Task: estimate the r2SCAN ΔSCF on r2SCAN+rVV10 geometries result for a Si atom (in C5H13O2Si; bonded to 2 O and C, and to Si of the surface) of the adsorbed product of the step Si-H* + Si(nPr)(OMe)3 → Si-Si(nPr)(OMe)2* + MeOH on H-terminated Si(100)-(2×1) (one H per dimer atom) (θ = 0.85 nm⁻²) (remark: its lab check passed, but had no case like this; the product may have lower forms).
Answer: Si 2p3/2 core-electron binding energy (CEBE) from the adsorbate-free substrate's vacuum level on a scale anchored to one measured line 105.51 eV, Si 2p3/2 core-level shift with respect to the substrate line 1.66 eV, initial-state contribution to the Si 2p3/2 core-level shift relative to the substrate peak 0.39 eV and final-state contribution to the Si 2p3/2 core-level shift relative to the substrate peak 1.27 eV

Task: estimate the HSE06 ΔSCF on r2SCAN+rVV10 geometries result for a Si atom (in H6NSi2; bonded to 3 H and N; one of 2 alike) of reacted trisilylamine (split into H6NSi2 (on Si) and SiH3 (on O)) on dried a-SiO₂ with strained, exposed Si atoms and 1.4 free OH groups per nm² (θ = 0.69 nm⁻²) (remark: its lab check passed, but had no case like this; one small patch, and a learned potential made the glass; the surface is metastable, as it has a lower form; other products may be lower).
Answer: Si 2p3/2 core-electron binding energy (CEBE) from the adsorbate-free substrate's vacuum level on a scale anchored to one measured line 106.96 eV and Si 2p3/2 core-level shift with respect to the substrate line -1.89 eV